r2SCAN on HSE06 geometries predicts that Hg on Ga's site in zinc-blende GaP in F-43m (charge 0, spin 1/2, about Cs symmetry, nucleus: P with 4 Ga at 2.36 Å, 7.84 Å from the atom with the most spin, mean of 2 alike) (remark: probably depends on the cell's size; sensitive to the k-mesh; the isotropic part lacks core polarization) has an isotropic hfcc a(³¹P) of 12.9 MHz and a b(³¹P) (A∥ = a + 2b) of 8.73 MHz.
r2SCAN on HSE06 geometries gives P on In's site next to Si on In's site in zinc-blende InP in F-43m (charge +2, spin 1/2, about Cs symmetry, nucleus: P with 1 Si at 2.28 Å and 2 In at 2.62 Å, with the most spin) (remark: the isotropic part lacks core polarization) an isotropic hfcc a(³¹P) of 753 MHz and a b(³¹P) (A∥ = a + 2b) of 110 MHz.